[PBE+D3(BJ)] CuAu-ordered GaAlN2 (space group P-4m2), +1.5% biaxial strain in the (110) plane: computed Eg (direct) = 2.504 eV
[PBE+D4] orthorhombic Zn2CdO3 (space group Imm2), +0.75% (100) biaxial strain (remark: doubtful: the gap is so narrow that the bands may be crossed or inverted): computed bandgap = 0.1 eV
[BLYP] ScGaN2 (space group P3m1), -2% biaxial strain in the (11-20) plane: mean atomic volume = 13 Å³/atom
[SCAN] ScInO3 (space group R-3c) (remark: doubtful: it includes the strain energy of another functional's geometry): formation enthalpy = -2.7 eV/atom
[r2SCAN] rhombohedral InTlP2 (space group R3m), +2% (11-20) biaxial strain: mean atomic volume = 27 Å³/atom
[PBEsol] tetragonal niobium digermanide (space group I4/mmm), at a pressure of 3 GPa: lattice parameter a = 3.338 Å, c = 8.428 Å, crystallographic density Dx = 8.422 g/cm^3, ⟨dNN⟩ = 2.736 Å, average of the 10 shortest interatomic distances from the Nb site = 2.755 Å; vs experiment: NbGe2 (CrSi2 type, P6222) at ambient pressure: density = 8.295 g/cm³ (X-ray density)
[MACE-MPA-0 (machine-learned potential)] InGaTe2 (space group I222), at 3 GPa: mean atomic volume = 28 Å³/atom
[WC] monoclinic Sn2HgAu9 (space group C2): computed bandgap = 0.0 eV
[PET-OMat-S (machine-learned potential)] antiperovskite Sc3InN (space group Pm-3m): VRH shear modulus G = 83.41 GPa, isotropic Young's modulus in the Voigt–Reuss–Hill (VRH) scheme = 197.7 GPa, elastic stiffness coefficient c11 = 209.8 GPa, elastic stiffness coefficient c12 = 51.85 GPa, elastic stiffness coefficient c44 = 86.52 GPa
[PBE] monoclinic NbTa2C3 (space group C2/m), ordered, space group C2/m: near-Fermi-level density of states (DOS, window half-width ≈ 0.4 eV) = 0.335 states/eV per atom, energy difference ΔE with respect to the Immm ordered configuration = 0.326 meV/atom
[PBE] trigonal Cd2AsBr (space group P3m1): elastic stiffness coefficient c44 = 3.34 GPa
[PET-OMAD-S (machine-learned potential)] hexagonal GaInS3 (space group P63/mmc): VRH shear modulus G = 25.06 GPa, isotropic Young's modulus in the Voigt–Reuss–Hill (VRH) scheme = 67.77 GPa, elastic stiffness coefficient c11 = 104.5 GPa, elastic stiffness coefficient c12 = 79.15 GPa, elastic stiffness coefficient c13 = 47.37 GPa, elastic stiffness coefficient c33 = 130.4 GPa